{"compound": "Li₂LuScO₄", "space_group": "P2/c", "method": "hybrid DFT (HSE06)", "theoretical Eg^dir [eV]": 6.02}
{"compound": "SiAs₂S₅", "space_group": "P4̄2₁m", "method": "hybrid DFT (HSE06)", "theoretical Eg^dir [eV]": 3.25}
{"compound": "CaTi2O4-type magnesium aluminium oxide", "method": "hybrid DFT (HSE06)", "theoretical Eg^dir [eV]": 7.13}
{"compound": "potassium yttrium tetrafluoride", "space_group": "I4₁/amd", "method": "hybrid DFT (HSE06)", "theoretical Eg^dir [eV]": 9.35}
{"compound": "Y3GaTe6", "space_group": "Fdd2", "method": "hybrid DFT (HSE06)", "theoretical Eg^dir [eV]": 1.08}
{"compound": "Tl₂GeSe₃", "space_group": "P1̄", "method": "HSEsol", "theoretical Eg^dir [eV]": 1.78, "theoretical band gap with SOC [eV]": 1.51, "mass density [g/cc]": 6.88, "ΔE vs. competing phases [meV per atom]": -2, "observed": "band gap 1.7 eV (triclinic), density 6.81 g/cm³ (triclinic, X-ray density)"}
{"compound": "NBrCl4", "space_group": "R3m", "method": "hybrid DFT (HSE06)", "theoretical Eg^dir [eV]": 3.02}
{"compound": "Na₂FeGeS₄", "space_group": "I4̄2m", "method": "hybrid DFT (HSE06)", "theoretical Eg^dir [eV]": 2.88}